Simulation summary

regular Si-N bond near the interface of nitrided SiO2 on the polar faces of 4H-SiC, 0.3 Å into the amorphous SiO2 from interface 1, the Si face, (0001), of 4H-SiC against nitrided SiO2, total charge 0, reaction: Si-N + H2 → Si-H + H-N by HSE06 (remark: one path at one site in one model; more than one step, with one saddle converged; not checked against measurements) → activation barrier in the forward direction 1.88 eV, back-reaction barrier, E_b,rev 1.18 eV
silicon dangling bond backed by two Si and one Ge near the interface of SiO2 on Si0.75Ge0.25(110) biaxially strained to Si, 0.8 Å into the Si0.75Ge0.25 from interface 2, total charge 0, reaction: Si• + H2 → Si-H + H by LC-ωPBE (remark: one path at one site in one model; the released atom ends up bonded, not free; the same calculation in HSE06 missed its lab check) → activation barrier in the forward direction 1.26 eV, back-reaction barrier, E_b,rev 0.55 eV, reaction energy, ΔE 0.71 eV
Si dangling bond back-bonded to two Si and one O near the SiO2/Si(001) interface, 1.2 Å into the Si from interface 1, total charge 0, reaction: Si-H + H2O → Si-OH + H2 by HSE06 (remark: one path at one site in one model; not checked against measurements) → activation barrier in the forward direction 1.38 eV
a Si dangling bond (backed by two Si and one O) near the interface of HfO2/nitrided SiO2 on Si(001), 0.4 Å into the Si from interface 4, the lower (001) face of Si against SiO2, total charge 0, reaction: Si• + H2 → Si-H + H by HISS (remark: one path at one site in one model; the released atom ends up bonded, not free; more than one step, with one saddle converged; the same calculation in HSE06 missed its lab check) → activation barrier in the forward direction 0.97 eV